Simulation summary

According to r2SCAN meta-GGA, Zr6WIr5 [Immm, no. 71] has a volume of 17.9 Å³ per atom.

According to r2SCAN meta-GGA, ScNb2O6 [P21/c, no. 14] has an electrons per atom (filled shells, Sc 3d) of 1.1, a band centre from the Fermi level (filled shells, Sc 3d) of -6.14 eV, an electrons per atom (filled shells, Nb 4d) of 2.6, a band centre from the Fermi level (filled shells, Nb 4d) of -6.33 eV, an electrons per atom (filled shells, O 2p) of 4.9 and a band centre from the Fermi level (filled shells, O 2p) of -5.76 eV.

According to r2SCAN meta-GGA, PrCo2B2C [I4/mmm, no. 139] has a states at the Fermi level per eV per atom of its element (Pr 5d) of 0.19, a states at the Fermi level per eV per atom of its element (Co 3d) of 0.76, a states at the Fermi level per eV per atom of its element (B 2p) of 0.065 and a states at the Fermi level per eV per atom of its element (C 2p) of 0.096.

According to r²SCAN+rVV10 shifted to the HSE06 gap, Ba2(CN2)Cl2 [C2/m, no. 12] has a refractive index at long wavelengths of 1.77, an electronic permittivity of 3.12, a refractive index at 589 nm of 1.80, a birefringence at long wavelengths of 0.222, a birefringence at 589 nm of 0.244 and a Abbe number of 37.